[r²SCAN] ZnO, vanadium substitutional on Zn, lowest formation energy configuration for each q (remark: not checked against measurements): (+3/+2) charge transition level above the VBM = 0.20 eV, dε(+3/+2)/dP, referenced to the VBM = -49 meV/GPa, shift per unit pressure of the (+3/+2) trap depth measured from the conduction band edge, E_C − E_T = 60 meV/GPa
[HSE06] quartz-type GeO2, complex formed by a F substitutional on O and a Si substitutional on Ge, charge 0, spin 1/2, about C1 symmetry, nucleus: O with 1 Si at 1.62 Å and 1 Ge at 1.75 Å, 3.49 Å from the atom with the most spin (remark: this charge is never the stable one): smallest-magnitude principal value of the ¹⁷O hyperfine tensor = -6.79 MHz, intermediate-magnitude principal value of the ¹⁷O hyperfine tensor = -6.82 MHz, principal component of A(¹⁷O) with the largest absolute value = -8.56 MHz, core contribution to the ¹⁷O Fermi contact term = 0.13 MHz
[r²SCAN] an N vacancy with added F near the interface of Si3N4 on Si(001), 2.1 Å into the amorphous Si3N4 from interface 1 (remark: one site in one model; a lower state of another sort isn't counted; includes a wider rearrangement of the stack; the defect moves or rebonds away from this site; not checked against measurements): F binding energy with respect to the isolated atom, Fermi energy at the valence-band edge of Si (positive if binding is favourable) = 7.50 eV
[r²SCAN+rVV10] GaN(0001) with F:Ga(top) = 3:4 after 7.6 HF per nm² have adsorbed, 1.05 nm² supercell (remark: a rebuilt layer, which a real surface needn't reach; from a provisional projection; the polar slab has an unscreened field): mean ICOHP of the intact back bonds to F before the modification (lifted surface Ga bonded to 3 F of the added atoms) = -4.37 eV, mean ICOHP of the intact back bonds to F after the modification (lifted surface Ga bonded to 3 F of the added atoms) = -4.29 eV
[detailed balance with unit sticking on rev-vdW-DF2] AlF2I adspecies on the Al termination of Ni2Al3(10-11) (remark: this method missed its lab check on binding energies): log10 k_des(200 °C) in s⁻¹ = -10.9, log10 k_des(300 °C) in s⁻¹ = -6.1, log10 k_des(400 °C) in s⁻¹ = -2.7
[HSE06] O vacancy with added H near the amorphous HfO2/amorphous SiO2 interface, at a depth of 2.0 Å in amorphous HfO2 from interface 1 (remark: one site in one model): net spin polarization N↑ − N↓ in charge state +1 = 0.00 Bohr magnetons, H–Hf bond length, the shortest bond of the H atom, in charge state +1 = 2.137 Å, net atomic charge on the H atom from IAO population analysis, charge state +1 = -0.34 e
[PBE0-D3(BJ)//ωB97X-D3(BJ)] gas-phase dissociative electron attachment e⁻ + LaH(tBu)2 → LaH(tBu)⁻ + tBu (remark: not checked against measurements): thermodynamic energy threshold E_thr at 0 K = 1.69 eV
[r²SCAN+rVV10] ordered GeSe0.25S0.75 (space group P-1), Nb substitutional on Ge, ordered alloy, Wyckoff position 2i, coordinated by 3 S at an average distance of 2.44 Å: nearest-neighbour Nb–S distance, charge state -1 = 2.52 Å, off-center displacement of Nb (charge state -1) = 0.82 Å, nearest-neighbour Nb–S distance, charge state -2 = 2.51 Å, off-center displacement of Nb (charge state -2) = 0.84 Å
[r²SCAN+rVV10] InGaZnO4 (amorphous, surface OH: 6.9 nm⁻²), band of the antisymmetric W-F stretch of F bonded to W (mixed with the Ga-O stretch of OH bonded to Ga and In; 2 modes per cell) at the reacting site after the step O-H* + O-WF5* → (O)2WF4* + HF (earlier: WF6 binds at O-H and loses F as HF), 1.2 nm² surface cell (remark: not checked against measurements; one small patch, and a learned potential made the glass; the product may have lower forms): IR intensity per cell from the dynamic dipole normal to the surface = 18 km/mol
[rev-vdW-DF2] clean Rh(111), ordered monolayer of the sulfonic acid C8H18O3S (R-SO3H → RSO3* + ½ H2, R = octyl), 1-molecule cell, 3.22 molecules/nm² (remark: this kind of calculation missed its lab check; such changes were mostly too negative): work function shift relative to the uncoated surface = -2.25 eV
[LAK on r²SCAN geometries] amorphous ternary oxide containing indium and gallium in a mole ratio of 2 to 1, 108 O atoms, defect-free, melt-quenched sample 8 (remark: such values missed their lab check; a learned potential made the glass): mean abs(C_Q) of O-17 over all sites = 3.21 MHz, average absolute nuclear quadrupole coupling constant (C_Q) of ¹⁷O for the 43 sites with 3-fold metal coordination = 4.37 MHz, average absolute nuclear quadrupole coupling constant (C_Q) of ¹⁷O for the 64 sites with 4-fold metal coordination = 2.45 MHz
[r²SCAN+rVV10] F-terminated β-Ga2O3(010) (11.6 F/nm²), ligand transfer F* + CH3COCl → Cl* + CH3COF, which hands Cl to a top Ga atom (originally bonded to 3 F and 2 O), 1.37 nm² supercell (remark: the saddle covers only part of the step; the surface is metastable, as it has a lower form): atomic charge of the reacting Ga atom at the transition state from Bader analysis = 2.03 e, atomic charge of the reacting F atom at the transition state from Bader analysis = -0.71 e, atomic charge of the reacting C atom at the transition state from Bader analysis = 1.31 e, atomic charge of the reacting Cl atom at the transition state from Bader analysis = -0.54 e
[PBEsol] hydroxylated monoclinic HfO2(-111), with 2.3 terminal OH and 2.3 bridging OH per nm², band of the bend of OH bonded to two Hf (the higher in wavenumber of 2 such; one mode per cell) at the reacting site after the step O-H* + MoF6 → O-MoF5* + HF, 1.3 nm² cell (remark: such values missed their lab check in r2SCAN+rVV10; other bonds also changed, which the equation doesn't show; the product may have lower forms): harmonic vibrational wavenumber ν̃ = 1124 cm⁻¹
[r²SCAN molecular dynamics] initially bare Ge(100), with buckled dimers (p(2×2)), then modified (added F: 4.7 per nm²), recoil ejection of GeF from the surface, kick along the outward normal to the group GeF as a whole, which has 3 Ge-Ge bonds to the surface and whose Ge lies 1.64 Å below the highest atom, 1.28 nm² cell at 0 K, one trajectory after a recoil of 6.046 eV: restoring force on GeF at 15.45 fs = 2.71 eV/Å, restoring force on GeF at 32.18 fs = 3.28 eV/Å, restoring force on GeF at 51.3 fs = 1.65 eV/Å, restoring force on GeF at 74.18 fs = 0.90 eV/Å, restoring force on GeF at 100.33 fs = 0.92 eV/Å, restoring force on GeF at 129.75 fs = 0.82 eV/Å
[r²SCAN on HSE06 geometries] 4H-SiC (space group P63mc), complex formed by an As substitutional on Si and a Sc substitutional on Si, 4H polytype, charge +1, spin 1/2, on the hexagonal site of Si and the quasi-cubic site of Si, about Cs symmetry, nucleus: C with 4 Si at 1.90 to 1.94 Å and 1 Sc at 2.89 Å, 3.18 Å from the atom with the most spin: Voronoi atomic spin population ρ = 0.030 electrons
[RPBE//rev-vdW-DF2] SiHCl3 adsorbed on Si-terminated IrSi(011) (axes b < a < c) precovered with 19.1 Ir per nm², 1.57 nm² cell (remark: the same calculation in rev-vdW-DF2 missed its lab check on clean surfaces; the surface itself rearranges; it may split as it lands): E_ads (negative if bound) = 0.19 eV